[DFT-HSE06] monoclinic Mo₂NbTaC₄ [Cm, #8] (remark: doubtful: it includes the strain energy of another functional's geometry): alloy formation enthalpy from the Fmm2 parent compounds Ta₃NbC₄ and NbMo₃C₄ = 2.579 meV atom⁻¹